DFT results

formula & symmetry & theory & formation energy [eV atom⁻¹] \\
\hline
tetragonal Nb2WFe5B2 & P4/mbm, No. 127 & DFT-r2SCAN & -0.2 \\